Simulation summary

silicon dangling bond back-bonded to three silicon atoms near the interface of Al2O3 with Si(001), 0.5 Å into the Si from interface 2, the lower (001) face of Si against Al2O3, total charge 0, reaction: Si-H + H′2 → Si-H′ + HH′; r2SCAN (remark: one path at one site in one model; the same calculation in HSE06 missed its lab check); initial-state energy E_IS referenced to the isolated neutral passivated dangling bond and H2(g) 0.08 eV; transition state (TS) energy with the non-interacting neutral passivated defect and H2 gas molecule as the reference 2.65 eV; relative energy of the final state (zero = neutral passivated site alone + H2 gas) 0.18 eV
N3≡Si• dangling bond near the Si3N4/Al0.25Ga0.75N polar-face interfaces, 1.0 Å into the amorphous Si3N4 from interface 2, the N face, (000-1), of Al0.25Ga0.75N against Si3N4, total charge 0, reaction: Si-H + H′2 → Si-H′ + HH′; RPBE (remark: one path at one site in one model; not checked against measurements); initial-state energy E_IS referenced to the isolated neutral passivated dangling bond and H2(g) 1.22 eV; transition state (TS) energy with the non-interacting neutral passivated defect and H2 gas molecule as the reference 2.84 eV; relative energy of the final state (zero = neutral passivated site alone + H2 gas) 0.51 eV
a Si dangling bond (backed by three C) near the interface of Al2O3 on 4H-SiC(0001), 0.9 Å into the 4H-SiC from interface 1, the Si face, (0001), of 4H-SiC against Al2O3, total charge 0, reaction: Si-H + H′2 → Si-H′ + HH′; r2SCAN (remark: one path at one site in one model; the same calculation in HSE06 missed its lab check); initial-state energy E_IS referenced to the isolated neutral passivated dangling bond and H2(g) 1.17 eV; transition state (TS) energy with the non-interacting neutral passivated defect and H2 gas molecule as the reference 3.01 eV; relative energy of the final state (zero = neutral passivated site alone + H2 gas) 1.18 eV
near-interface N-Al3 dangling bond for Al2O3 on Al0.25Ga0.75N(0001), 1.1 Å into the Al0.25Ga0.75N from interface 2, the N face, (000-1), of Al0.25Ga0.75N against Al2O3, total charge 0, reaction: N-H + H′2 → N-H′ + HH′; r2SCAN+rVV10 (remark: one path at one site in one model; not checked against measurements); initial-state energy E_IS referenced to the isolated neutral passivated dangling bond and H2(g) 0.85 eV; transition state (TS) energy with the non-interacting neutral passivated defect and H2 gas molecule as the reference 2.82 eV; relative energy of the final state (zero = neutral passivated site alone + H2 gas) 0.85 eV
Si2=N• dangling bond near the Si3N4/polar GaN interfaces, 2.7 Å into the amorphous Si3N4 from interface 1, the Ga face, (0001), of GaN against Si3N4, total charge 0, reaction: N-H + H′2 → N-H′ + HH′; HSE06 (remark: one path at one site in one model; only one step of a longer route, starting from an intermediate; not checked against measurements); initial-state energy E_IS referenced to the isolated neutral passivated dangling bond and H2(g) 0.89 eV
O dangling bond (backed by one Al and one H) near the interface of amorphous Al2O3 on monolayer WSe2, 0.9 Å into the amorphous Al2O3 from interface 2, total charge 0, reaction: O-H + H′2 → O-H′ + HH′; RPBE (remark: one path at one site in one model; an end point may not be fully relaxed; not checked against measurements); initial-state energy E_IS referenced to the isolated neutral passivated dangling bond and H2(g) 1.07 eV; transition state (TS) energy with the non-interacting neutral passivated defect and H2 gas molecule as the reference 2.63 eV; relative energy of the final state (zero = neutral passivated site alone + H2 gas) 1.08 eV
a Ga dangling bond (backed by three N) near the interface of SiO2 on the polar faces of Al0.25Ga0.75N, 0.6 Å into the Al0.25Ga0.75N from interface 1, the metal face, (0001), of Al0.25Ga0.75N against SiO2, total charge 0, reaction: Ga-H + H′2 → Ga-H′ + HH′; r2SCAN+rVV10 (remark: one path at one site in one model; not checked against measurements); initial-state energy E_IS referenced to the isolated neutral passivated dangling bond and H2(g) -0.08 eV; relative energy of the final state (zero = neutral passivated site alone + H2 gas) -0.08 eV
SiO2 on Si0.75Ge0.25(110) strained to Si, Si dangling bond (backed by three Si, a centre of the Pb family) near the interface, 0.7 Å into the Si0.75Ge0.25 from interface 2, total charge 0, reaction: Si-H + H′2 → Si-H′ + HH′; HSE06 (remark: one path at one site in one model; this method missed its lab check); initial-state energy E_IS referenced to the isolated neutral passivated dangling bond and H2(g) 0.65 eV; transition state (TS) energy with the non-interacting neutral passivated defect and H2 gas molecule as the reference 3.08 eV; relative energy of the final state (zero = neutral passivated site alone + H2 gas) 0.65 eV